When a (0 1 0)-oriented surface of monoclinic CdMg5S6 (space group C2/m) (d_slab = 11.1 Å) is calculated with r²SCAN, the surface energy γ is 0.99 J/m^2.
We ran WC on a (1 1 1)-oriented surface of L12 NiFe3 (d_slab = 8.0 Å) (remark: doubtful: it includes the strain energy of another functional's geometry) and found that its surface energy γ is 2.60 J/m^2.
When a (11-20)-oriented surface of rhombohedral In4CdAs4Se (space group R3m) (d_slab = 6.5 Å) is calculated with PBEsol, the surface energy γ is 0.54 J/m^2.
We ran PBEsol on a (11-20)-oriented surface of hexagonal SnInY4C2 (space group P-6m2) (d_slab = 3.6 Å) and found that its surface energy γ is 1.03 J/m^2.
We ran HSE12s on a (11-20)-oriented surface of hexagonal SnZr4PN2 (space group P-6m2) (d_slab = 8.3 Å) (remark: doubtful: it includes the strain energy of another functional's geometry) and found that its surface energy γ is 1.77 J/m^2.
When a (0 1 0)-oriented surface of monoclinic Mo2TiZrC4 (space group C2/m) (d_slab = 6.2 Å) is calculated with HISS (remark: doubtful: it includes the strain energy of another functional's geometry), the surface energy γ is 3.25 J/m^2.
When the (100) surface of Ta8Ru (space group I4/mmm) (9.7 Å film) is calculated with r2SCAN+SOC, the surface energy γ is 3.10 J/m^2.
We ran r²SCAN on a (1 0 0)-oriented surface of tetragonal CrWB2 (space group I41md) (d_slab = 6.0 Å) (remark: doubtful: it includes the strain energy of another functional's geometry) and found that its surface energy γ is 3.91 J/m^2.
When a (1 1 0)-oriented surface of tetragonal Al5PtIr4 (space group P4/mmm) (d_slab = 8.3 Å) is calculated with r²SCAN, the surface energy γ is 2.15 J/m^2.
When a (10-10)-oriented surface of hexagonal GaPd2Ba (space group P63/mmc) (d_slab = 7.6 Å) is calculated with mBEEF (remark: doubtful: it includes the strain energy of another functional's geometry), the surface energy γ is 0.97 J/m^2.
When the (100) surface of CaPtCuGa2 (space group P4/nmm) (4.3 Å film) is calculated with SG4 (remark: doubtful: it includes the strain energy of another functional's geometry), the surface energy γ is 1.16 J/m^2.
We ran HSE06 on a (0 0 1)-oriented surface of monoclinic Pd5V2 (space group C2/c) (d_slab = 10.4 Å) (remark: doubtful: it includes the strain energy of another functional's geometry) and found that its surface energy γ is 1.58 J/m^2.
When the (10-11) surface of Ti6Ni7 (space group R-3m) (8.1 Å film) is calculated with MEAM (force field), the surface energy γ is 2.77 J/m^2.
We ran r²SCAN on a (1 0 0)-oriented surface of orthorhombic Zn5Ti2Si (space group Pbam) (d_slab = 13.7 Å) and found that its surface energy γ is 1.97 J/m^2.
We ran PBEsol on the (11-20) surface of YPt2Al (space group P63/mmc) (10.8 Å film) and found that its surface energy γ is 1.63 J/m^2.
When a (11-20)-oriented surface of hexagonal AuYSi (space group P63mc) (d_slab = 8.5 Å) is calculated with r²SCAN, the surface energy γ is 1.48 J/m^2.
We ran SevenNet-0 (machine-learned potential) on a (0 0 1)-oriented surface of monoclinic NbO2 (space group P21/c) (d_slab = 10.1 Å) and found that its surface energy γ is 0.98 J/m^2.
We ran PBEsol on the (11-20) surface of Zr4SnC2Sb (space group P-6m2) (8.4 Å film) and found that its surface energy γ is 1.97 J/m^2.
We ran r²SCAN on a (0 1 0)-oriented surface of monoclinic AgTeI (space group C2/m) (d_slab = 8.4 Å) (remark: doubtful: it includes the strain energy of another functional's geometry) and found that its surface energy γ is 0.36 J/m^2.
When a (1 1 0)-oriented surface of tetragonal Pt2NbMg (space group P4/mmm) (d_slab = 4.0 Å) is calculated with r²SCAN, the surface energy γ is 1.98 J/m^2.
We ran optB86b-vdW on a (1 1 0)-oriented surface of cubic PdRhScMg (space group F-43m) (d_slab = 8.9 Å) (remark: doubtful: it includes the strain energy of another functional's geometry) and found that its surface energy γ is 1.60 J/m^2.
We ran r2SCAN+rVV10 on a (1 0 1)-oriented surface of tetragonal ZnCaBa4 (space group P4/mmm) (d_slab = 8.0 Å) (remark: doubtful: it includes the strain energy of another functional's geometry) and found that its surface energy γ is 0.52 J/m^2.
We ran HSE06 on a (11-20)-oriented surface of rhombohedral KN3 (space group R-3m) (d_slab = 8.3 Å) and found that its surface energy γ is 0.16 J/m^2.
We ran r²SCAN on a (11-20)-oriented surface of rhombohedral ZnCuRhLa (space group R3m) (d_slab = 8.5 Å) and found that its surface energy γ is 1.20 J/m^2.